| Compound | Space group | System | Functional | DOS near EF (about ±0.2 eV) [states/eV per atom] |
|---|---|---|---|---|
| tetragonal AuCuIn | I4/mmm, no. 139 | (001) face, 13.6 Å slab | vdW-DF-cx | 0.347 |
| tetragonal Ag₉Cu | P4/m, no. 83 | (110) face, 9.0 Å slab | BEEF-vdW | 0.299 |